orthorhombic CaLaCuSeS$_2$ (Cmcm, No. 63)
functional: r²SCAN
mean Bader charge (Ca): 1.55 e
mean Bader charge (La): 1.86 e
mean Bader charge (Cu): 0.33 e
mean Bader charge (Se): -1.20 e
mean Bader charge (S): -1.27 e

monoclinic Sc$_6$InAs$_2$Se$_3$ (C2/m, No. 12)
functional: r²SCAN
mean Bader charge (Sc): 1.60 e
mean Bader charge (In): -1.58 e
mean Bader charge (As): -1.82 e
mean Bader charge (Se): -1.47 e

tetragonal Ti$_2$Fe$_2$Ir$_2$ZnAl (P$\bar{4}$m2, No. 115)
functional: r²SCAN
mean Bader charge (Ti): 1.48 e
mean Bader charge (Fe): -0.30 e
mean Bader charge (Ir): -2.29 e
mean Bader charge (Zn): 0.22 e
mean Bader charge (Al): 2.01 e

orthorhombic V$_3$Ga$_2$Al intermetallic (Cmmm, No. 65)
functional: r²SCAN
mean Bader charge (V): 0.54 e
mean Bader charge (Ga): -0.97 e
mean Bader charge (Al): 0.32 e

tetragonal NdMnAsO (P4/nmm, No. 129)
functional: r²SCAN
mean Bader charge (Nd): 2.08 e
mean Bader charge (Mn): 0.75 e
mean Bader charge (As): -1.44 e
mean Bader charge (O): -1.39 e

triclinic Pd$_6$Pt$_2$Au$_3$ intermetallic (P$\bar{1}$, No. 2)
functional: r²SCAN
mean Bader charge (Pd): 0.08 e
mean Bader charge (Pt): -0.17 e
mean Bader charge (Au): -0.06 e

orthorhombic ZnIBr (Ima2, No. 46)
functional: r2SCAN+rVV10
mean Bader charge (Zn): 0.92 e
mean Bader charge (I): -0.39 e
mean Bader charge (Br): -0.53 e

tetragonal ScHfZnGa intermetallic (P4mm, No. 99)
functional: r²SCAN
mean Bader charge (Sc): 1.39 e
mean Bader charge (Hf): 1.01 e
mean Bader charge (Zn): -1.12 e
mean Bader charge (Ga): -1.28 e

Ca3Pd4Sn2P2 (P-3m1)
functional: r²SCAN
mean Bader charge (Ca): 1.40 e
mean Bader charge (Pd): -0.71 e
mean Bader charge (Sn): 0.31 e
mean Bader charge (P): -0.98 e

monoclinic Ba$_2$Zn$_3$Ga$_2$ intermetallic (C2/m, No. 12)
functional: r²SCAN
mean Bader charge (Ba): 1.19 e
mean Bader charge (Zn): -0.38 e
mean Bader charge (Ga): -0.62 e

triclinic Na$_4$MnSbO$_6$ (P1, No. 1)
functional: r2SCAN+U
mean Bader charge (Na): 0.86 e
mean Bader charge (Mn): 1.79 e
mean Bader charge (Sb): 2.94 e
mean Bader charge (O): -1.36 e

tetragonal Sc$_4$MgZn intermetallic (P4/mmm, No. 123)
functional: r²SCAN
mean Bader charge (Mg): -0.73 e
mean Bader charge (Zn): -1.63 e

tetragonal ZrFeSi (zirconium iron silicide) (P4/nmm, No. 129)
functional: r²SCAN
mean Bader charge (Zr): 1.39 e
mean Bader charge (Fe): -0.01 e
mean Bader charge (Si): -1.39 e

rhombohedral Bi$_6$SnTe$_{10}$ (bismuth tin telluride) (R$\bar{3}$m, No. 166)
functional: r2SCAN+rVV10
mean Bader charge (Bi): 0.77 e
mean Bader charge (Sn): 0.72 e
mean Bader charge (Te): -0.53 e

orthorhombic SrCa$_2$Rh intermetallic (Cmcm, No. 63)
functional: r²SCAN
mean Bader charge (Sr): 1.05 e
mean Bader charge (Ca): 0.91 e
mean Bader charge (Rh): -2.86 e

tetragonal ScCo$_4$Ge$_6$ (scandium cobalt germanide) (I$\bar{4}$2m, No. 121)
functional: r²SCAN
mean Bader charge (Sc): 1.63 e
mean Bader charge (Co): -0.39 e
mean Bader charge (Ge): -0.01 e

C22H20Mn2N4O12P2 (P-1)
functional: r2SCAN+rVV10
mean Bader charge (N): -1.35 e
mean Bader charge (H): 0.21 e
mean Bader charge (Mn): 1.57 e
mean Bader charge (C): 0.34 e
mean Bader charge (P): 3.87 e
mean Bader charge (O): -1.43 e

rhombohedral RaSrBr$_4$ (radium strontium bromide) (R$\bar{3}$m, No. 166)
functional: r2SCAN+rVV10
mean Bader charge (Ra): 1.61 e
mean Bader charge (Sr): 1.63 e
mean Bader charge (Br): -0.81 e

SrCa(SO4)2 (P-3m1)
functional: r²SCAN
mean Bader charge (Sr): 1.73 e
mean Bader charge (Ca): 1.70 e
mean Bader charge (S): 4.11 e
mean Bader charge (O): -1.46 e

hexagonal CuSnP (copper tin phosphide) (P$\bar{6}$m2, No. 187)
functional: r²SCAN
mean Bader charge (Cu): 0.12 e
mean Bader charge (Sn): 0.70 e
mean Bader charge (P): -0.82 e

CuMg2Cl6 (C2/m)
functional: r2SCAN+U+rVV10
mean Bader charge (Cu): 1.05 e
mean Bader charge (Mg): 1.74 e
mean Bader charge (Cl): -0.75 e

orthorhombic RbO$_2$ (rubidium oxide) (Immm, No. 71)
functional: r²SCAN
mean Bader charge (Rb): 0.89 e
mean Bader charge (O): -0.44 e

orthorhombic La$_4$InSnN (lanthanum indium tin nitride) (Cmcm, No. 63)
functional: r²SCAN
mean Bader charge (La): 1.41 e
mean Bader charge (In): -1.84 e
mean Bader charge (Sn): -1.98 e
mean Bader charge (N): -1.81 e

Ca2ScTaO6 (P21/c)
functional: r²SCAN
mean Bader charge (Ca): 1.60 e
mean Bader charge (Sc): 2.11 e
mean Bader charge (Ta): 3.00 e
mean Bader charge (O): -1.38 e